Computed values

interstitial hydrogen in an m-HfO2(010) stack contacted on both sides by TiN(001) electrodes, 3.1 Å inside the electrode from interface 1, 9.4×10¹³ per cm²; r2SCAN meta-GGA (remark: one site in one model; only its sign was checked against measurements); Δφbn (positive if EWF rises) 0.02 eV